Simulation summary

Task: estimate the HSE06@PBE result for ordered GaSe0.625S0.375 (P3m1, #156) (-0.5% isotropic strain within the (0001) plane).
Answer: calculated minimum direct band gap 2.040 eV

Q: What does revPBE give for BC8 carbon?
A: The calculated minimum direct band gap is 2.518 eV.
Experimentally, C (diamond, Fd-3m) has a smallest direct gap of 7.02 eV (single crystal, 295 K, reflectance).